Calculated properties

Task: estimate the DFT-r2SCAN result for PaYSr2O6 (space group Fm-3m, No. 225).
Answer: calculated density 5.95 g/cm³, decomposition energy ΔEd (compound minus competing phases) 157 meV per atom and atomization energy per atom 6.60 eV atom⁻¹

Q: What does r2SCAN, of the electrons alone, at long wavelengths give for Ba2ZrTiS6 (space group P21/c)?
A: The n_max − n_min is 0.027 and the refractive index (RI) is 3.368.